Computed values

| crystal | system | theory | film n at 326 nm | 326 nm k value of the film |
|---|---|---|---|---|
| beta-Mg2Si | gap: HSE06, wavelength: 326, period: 90, width: 27, height: 134 | r²SCAN+rVV10 with the gap of HSE06, with independent particles | 2.57 | 4.38 |